Calculated properties

Calculations on trigonal Ta12GeSe23 [P31m] with LDA yield a mean density of states in a window of roughly ±0.4 eV centred on EF of 0.668 states/eV per atom.
Calculations on L12 TaRh3 [Pm-3m] with r²SCAN+rVV10 yield a mean density of states in a window of roughly ±0.4 eV centred on EF of 0.562 states/eV per atom.
Calculations on hexagonal UOs3B2 [P6/mmm] with r2SCAN yield a mean density of states in a window of roughly ±0.4 eV centred on EF of 0.605 states/eV per atom, a spin polarization ratio near the Fermi energy of 26.06 % and a largest atomic spin magnetic moment of 1.438 μB.
Calculations on the Sc_i^0 defect in tetragonal ScHf2Ga9 [P4/mmm] (48-atom simulation cell) with HISS yield a mean density of states in a window of roughly ±0.4 eV centred on EF of 0.291 states/eV per atom.
Calculations on the V_Co^0 defect in tetragonal BaMg2LaCo [P4/mmm] (30-atom simulation cell) with vdW-DF-cx yield a mean density of states in a window of roughly ±0.4 eV centred on EF of 0.752 states/eV per atom.
Calculations on the O_i^0 defect in monoclinic Sr3Zn11 [C2/m] (28-atom simulation cell) with PBEsol yield a mean density of states in a window of roughly ±0.4 eV centred on EF of 0.361 states/eV per atom.
Calculations on a neutral Ag-on-Zn antisite (14-fold site) in AgCu2Zn3 [P4/mmm] (24-atom cell) with HISS (remark: doubtful) yield a mean density of states in a window of roughly ±0.4 eV centred on EF of 0.190 states/eV per atom.
With PBEsol, we obtain for Sr substituting for Ba (6-fold site) in Ba8AuN2 [C2/m] (4.17% Sr) a mean density of states in a window of roughly ±0.4 eV centred on EF of 0.914 states/eV per atom.
Calculations on the Lu_Sc defect in orthorhombic Sc2Zn3In3 [Pmmm] (substituted fraction x = 1/8) with r2SCAN yield a mean density of states in a window of roughly ±0.4 eV centred on EF of 0.444 states/eV per atom.
With MS2, we obtain for the Bi_Nb defect (next to 3 C) in trigonal Nb4Al2CN [P-3m1] (substituted fraction x = 1/16) a mean density of states in a window of roughly ±0.4 eV centred on EF of 0.412 states/eV per atom.
With mBEEF, we obtain for the Mo_Nb defect in tetragonal ScNbAs [P4/nmm] (substituted fraction x = 1/8) a mean density of states in a window of roughly ±0.4 eV centred on EF of 0.594 states/eV per atom.
With HSE06, we obtain for rhombohedral Sr2RuGa [R3m] a mean density of states in a window of roughly ±0.4 eV centred on EF of 0.574 states/eV per atom.